Simulation summary

With r²SCAN, we obtain for CsMgH₃ (R3̄m) a magnetic moment of 0.00 μB per atom. With r²SCAN, we obtain for ordered ZnSe₀.₅S₀.₅ (P4̄m2) (temperature: 300) a lattice thermal conductivity in its best direction at 300 K by the Boltzmann equation in r2SCAN of 19.79 W/(m K), a mean lattice thermal conductivity with one isotope of each element at 300 K by the Boltzmann equation in r2SCAN of 19.85 W/(m K), a share of the heat-carrying phonons' scattering that is by four-phonon collisions at 300 K by the Boltzmann equation in r2SCAN of 13.9 %, a free path beyond which half of the heat is carried at 300 K by the Boltzmann equation in r2SCAN of 276.3 nm, a lattice thermal conductivity along a at 300 K by the Boltzmann equation in r2SCAN of 19.79 W/(m K) and a lattice thermal conductivity along b at 300 K by the Boltzmann equation in r2SCAN of 19.79 W/(m K).